crystal, case, theory, H-C bond distance at the defect site [angstrom]
ferroelectric orthorhombic hafnium oxide, "Hᵢ–C_{O} pair, C1-symmetric defect at the 3-fold O site, q = +3", RPBE at r2SCAN's lattice, 1.101